Calculated properties

## C₁₂H₂₈N₄O₂P₂ (space group P1̄, no. 2)
r2SCAN+rVV10 results
calculated bandgap energy: 2.92 eV

## MnNi₉Sc₂ (space group P4/mmm, no. 123)
r²SCAN results
mean interband ε″ (800–2500 nm): 36

## CdCu₄Yb (space group F4̄3m, no. 216)
r²SCAN results
remark: metallic, and in good metals electrons carry most of the heat
K/G: 2.60
speed of longitudinal sound waves: 4.02 km s⁻¹
shear sound velocity: 2.03 km s⁻¹
average speed of sound: 2.27 km s⁻¹
characteristic Debye temperature Θ: 274 K
κ_ph,min: 0.73 W/m-K

## CuIn₅ (space group I4/mcm, no. 140)
r²SCAN results
formation energy: 0.01 eV per atom

## BiCo₂GaS₆ (space group P2₁/m, no. 11)
r2SCAN shifted to the HSE06 gap results
RI at 589 nm (30° from the c axis): 4.01
real part of the refractive index at 589 nm with the electric field 55° off the a axis: 4.47
n (E ∥ b, λ = 589 nm): 4.91

## Na4MgH6 (space group Cc)
r²SCAN results
mean Bader charge on sodium atoms: 0.84 e
mean Bader charge on magnesium atoms: 1.64 e
mean Bader charge on hydrogen atoms: -0.83 e

## BaPdAg2In (space group Imm2)
r²SCAN results
product of resistivity and electron mean free path along the least favourable axis: 20.7 ×10⁻¹⁶ Ω m²

## CaC2O2N2 (space group R3c)
r²SCAN results
m_e* (DOS): 9.2 m0
effective DOS N_c (T = 300 K): 7e+20 cm^-3
gap to the next-higher conduction band: 0.00 eV
hole effective mass: 3.6 m0
m_h* (DOS): 9.6 m0
valence band effective density of states N_v at 300 K: 7.5e+20 cm^-3